First-principles data

crystal; symmetry; case; method; ionisation energy by HSE06 [eV]
GaTi₂VO₈; Cmce, #64; (0 0 1) surface plane; HSE06, as a correction to r2SCAN+rVV10; 8.36